Calculated properties

DFT-PBEsol gives Mg2Zn2S3Se (space group P3m1) (+1% uniaxial strain along [11-20]) an energy relative to the unstrained cell of 0.427 meV/atom and a uniaxial stress, positive in tension of 0.628 GPa.
DFT-PBEsol predicts that NbW$_3$Ti$_2$C$_3$ (space group P3m1) has an elastic constant C33 of 476.3 GPa, an elastic constant C44 of 110.8 GPa, a Poisson's ratio (Hill average) of 0.279, a longitudinal speed of sound in a polycrystal of 6.210 km/s, a transverse speed of sound in a polycrystal of 3.441 km/s and an elastic Debye temperature of 490.6 K.
DFT-r2SCAN gives CuAu-ordered GaAlN$_2$ (at 12 GPa) a hole mass (harmonic mean over directions) of 0.574 m_e.
r²SCAN+D3(BJ)-ATM gives Fr$_2$CuAgTiSe$_4$ (space group C222) a hole mass (harmonic mean over directions) of 0.875 m_e.